Calculated properties

- C5H11GdO8 (space group P21/m): r2SCAN+rVV10 site moments (Gd) 6.88 μB
- Tl2FePd3S6 (space group P-3m1): r²SCAN hole mass (in the ab plane) 4.1 m_e, hole mass (along c) 5.4 m_e
- ScZrIn (space group P63/mmc): r²SCAN mean Bader basin volume (Sc) 13.0 Å³, mean Bader basin volume (Zr) 22.0 Å³, mean Bader basin volume (In) 33.2 Å³
- CsZnPuSe3 (space group Cmcm): r2SCAN+rVV10 formation energy -1.52 eV per atom